When Be3B8 in P-43m, No. 215 (spin-paired calculation) is calculated with DFT-PBE, the volume per atom is 6.9 Å3/atom.

We ran r2SCAN+D4 on Hg5Al2Br8 in P-1, No. 2 and found that its theoretical density is 5.76 g/cm³.

We ran r2SCAN+rVV10 on Be3MnTe4 in I-42m and found that its heat of formation is -0.44 eV/atom.

When Lu4Ta2O11 in P2, No. 3 is calculated with DFT-PBE, the heat of formation is -3.20 eV/atom.

We ran DFT-PBE on NiAs-type vanadium monosulfide in P63/mmc, No. 194 and found that its bulk modulus B0 is 165 GPa.

When FeCr2Cl6 in Pnnm is calculated with r2SCAN+U+rVV10, the largest atomic magnetic moment is 3.56 Bohr magnetons, the magnetic polarization J is 0.24 T and the ferromagnetic stabilization energy relative to the lowest competing magnetic order is -25 meV per magnetic atom.

We ran DFT-r2SCAN on Hg2CdO2(SO4) in P-1, No. 2 and found that its heat of formation is -1.11 eV/atom.

We ran an optimally tuned hybrid with spin-orbit coupling on cesium hexafluoroarsenate (CsAsF6) in R-3, No. 148 and found that its theoretical band gap is 11.68 eV.